Simulation summary

According to r2SCAN+rVV10, monoclinic ScBaTe3 (C2/m) has an electron effective mass m* of 0.67 m_0.